First-principles data

## Fr2ScInCl6 (Fm-3m), (110) surface, 15.4 Å film
PET-MAD-S 1.6 (machine-learned potential) results
surface energy: 0.15 J/m²

## CoGeO3 (C2/c), (001) surface, 7.4 Å film
GAM results
remark: doubtful: it includes the strain energy of another functional's geometry
surface energy: 1.08 J/m²

## orthorhombic silver indium selenide(010) surface, 17.1 Å film
r2SCAN meta-GGA results
surface energy: 0.32 J/m²

## K2MgGeS4 (C2), (100) surface, 10.6 Å film
HISS+SOC results
remark: doubtful: it includes the strain energy of another functional's geometry
surface energy: 0.33 J/m²

## potassium hexafluoroantimonate(001) surface (Fm$\bar{3}$m, #225), 13.6 Å film
r2SCAN meta-GGA results
remark: doubtful: it includes the strain energy of another functional's geometry
surface energy: 0.09 J/m²

## Cd$_2$ZnSe$_3$(010) surface (Imm2, #44), 18.9 Å film
Stillinger-Weber (force field) results
surface energy: 0.81 J/m²

## BaPd$_2$Au(11$\bar{2}$0) surface (R$\bar{3}$m, #166), 11.6 Å film
HSE06 hybrid DFT results
remark: doubtful: it includes the strain energy of another functional's geometry
surface energy: 0.80 J/m²

## Ti$_3$In(100) surface (I4/mmm, #139), 4.0 Å film
vdW-DF3-opt2 results
remark: doubtful: it includes the strain energy of another functional's geometry
surface energy: 1.78 J/m²